VTaHf2S4Se4 (space group C2/m) was studied in DFT-LDA (remark: doubtful: it includes the strain energy of another functional's geometry), where its energy of mixing from HfTaS2Se2 and HfVS2Se2 in the P2/m structure equals 4.583 meV/atom.